DFT results

With DFT-PBEsol, we obtain for a neutral Zr-on-Os antisite in ZrOsAs [P31m] (27-atom cell, from the pure elements) a formation energy of 0.04 eV.
Calculations on the neutral platinum vacancy (site 5 of 5) in trigonal Pt5SSe8Te [P3m1] (45-atom cell, μi = μi(pure element)) with optB88-vdW (remark: doubtful: it includes the strain energy of another functional's geometry) yield a formation energy of 1.79 eV.
With DFT (r2SCAN), we obtain for the neutral nitrogen vacancy (next to 3 Ti and 3 V) in rhombohedral VTiCN [R3m] (32-atom cell, μi = μi(pure element)) a formation energy of 1.79 eV.
With DFT-PBEsol, we obtain for a neutral Li vacancy (site 1 of 2) in LiO [P-6m2] (48-atom cell, O-rich) a formation energy of 0.38 eV.
Calculations on neutral germanium on the magnesium site in tetragonal MgLaRu2Ge2 [P4mm] (24-atom cell, μi = μi(pure element)) with MS1 (remark: doubtful: it includes the strain energy of another functional's geometry) yield a formation energy of 0.83 eV.
Calculations on a neutral Fe-on-Mn antisite in MnFeGa [I4mm] (27-atom cell, from the pure elements) with PET-OMat-S (machine-learned potential) yield a formation energy of 0.13 eV.
Calculations on the neutral lanthanum vacancy (site 2 of 2) in orthorhombic CaLa3Se4 [Cmmm] (32-atom cell, μi = μi(pure element)) with DFT (r2SCAN) yield a formation energy of 2.02 eV.
With DFT (r2SCAN), we obtain for the neutral germanium vacancy (site 5 of 10) in triclinic SnGe5 [P1] (germanium-rich, 36 atoms/cell) a formation energy of 2.34 eV.